Simulation summary

Sc3Ag4Si4 (Immm); r2SCAN (remark: metallic, and in good metals electrons carry most of the heat); bulk over shear modulus 2.35; longitudinal sound speed 4.97 km/s; transverse sound speed 2.59 km/s; mean sound speed 2.89 km/s; Debye temperature 329 K; minimum lattice thermal conductivity 0.82 W/(m K)
ZrTeSeS (P21/m); r2SCAN+rVV10; bulk over shear modulus 1.65; longitudinal sound speed 3.56 km/s; transverse sound speed 2.06 km/s; mean sound speed 2.29 km/s; Debye temperature 234 K; minimum lattice thermal conductivity 0.51 W/(m K)
SrCo2(AsO4)2 (P-1); r2SCAN+U; bulk over shear modulus 2.06; longitudinal sound speed 5.01 km/s; transverse sound speed 2.72 km/s; mean sound speed 3.03 km/s; Debye temperature 386 K; minimum lattice thermal conductivity 1.1 W/(m K)
Au5Ag2Pt2 (P-1); r2SCAN (remark: metallic, and in good metals electrons carry most of the heat); bulk over shear modulus 4.80; longitudinal sound speed 3.47 km/s; transverse sound speed 1.40 km/s; mean sound speed 1.59 km/s; Debye temperature 184 K; minimum lattice thermal conductivity 0.53 W/(m K)